1. Hg3TeI2 (P1): HSE06 hybrid DFT computed minimum direct band gap 1.62 eV
2. ClCuHgS (Pbam, orthorhombic): HSE06 hybrid DFT computed minimum direct band gap 1.89 eV
3. Mo₂O₁₁Pa₂ (R3̄m, rhombohedral): HSE06 hybrid DFT computed minimum direct band gap 4.64 eV
4. CuS₂V (P6₃mc, hexagonal): HSE06 hybrid DFT computed minimum direct band gap 1.31 eV
5. KAl(CO3)2 (R-3m), no spin: r2SCAN meta-GGA computed minimum direct band gap 3.95 eV
6. Hf₃Pt₃Sb₄ (I4̄3d, cubic): HSE06 hybrid DFT computed minimum direct band gap 1.49 eV
7. S₅Sn₂Tl₂ (C2/c, monoclinic): HSE06 hybrid DFT computed minimum direct band gap 2.20 eV; vs experimental value: band gap = 1.17 eV
8. Al₂FNbO₅ (C2/m, monoclinic): HSE06 hybrid DFT computed minimum direct band gap 5.03 eV
9. NaU3O8 (P-62m): r2SCAN+rVV10 computed minimum direct band gap 1.09 eV
10. BaHg₂O₄Sr (P2/m, monoclinic): HSEsol computed minimum direct band gap 3.65 eV, mass density 6.72 g cm⁻³, E_hull (compound itself excluded from the hull) 10 meV/atom
11. LuO₂Tl (R3̄m, rhombohedral): HSE06 hybrid DFT computed minimum direct band gap 2.19 eV
12. Ga2I3 (P21/c): r2SCAN+rVV10 computed minimum direct band gap 2.55 eV
13. CdCl₂ITl (Pnma, orthorhombic): r2SCAN meta-GGA computed minimum direct band gap 2.90 eV
14. O₆SY₂ (C2/c, monoclinic): HSE06 hybrid DFT computed minimum direct band gap 7.05 eV
15. InRbTe₂ (I4/mcm, tetragonal): r2SCAN+rVV10 computed minimum direct band gap 1.68 eV
16. LiO₃Sb (Pnna, orthorhombic): HSE06 hybrid DFT computed minimum direct band gap 4.38 eV, mass density 5.43 g cm⁻³, E_hull (compound itself excluded from the hull) -56 meV/atom
17. MgSe₃Si (C2/m, monoclinic): HSE06 hybrid DFT computed minimum direct band gap 3.39 eV
18. Cs2TiTeSe2 (Cmcm): HSEsol computed minimum direct band gap 1.65 eV, mass density 4.67 g cm⁻³, E_hull (compound itself excluded from the hull) -28 meV/atom
19. CrMoNa₂S₄ (P2/m, monoclinic): HSE06 hybrid DFT computed minimum direct band gap 1.87 eV
20. LiPN2 (I-42d): r2SCAN meta-GGA computed minimum direct band gap 5.24 eV
21. β-BaCu₂S₂: HSEsol computed minimum direct band gap 1.31 eV, mass density 5.87 g cm⁻³, E_hull (compound itself excluded from the hull) 14 meV/atom; vs experimental value: BaCu2S2 (α, Pnma): band gap = 2.3 eV
22. C₂HN₃ (Cmc2₁, orthorhombic): HSE06 hybrid DFT computed minimum direct band gap 6.44 eV
23. F₆MgPb₂ (I4/mmm, tetragonal): HSE06 hybrid DFT computed minimum direct band gap 6.23 eV
24. BaSe₃Si (C2/m, monoclinic): HSE06 hybrid DFT computed minimum direct band gap 3.15 eV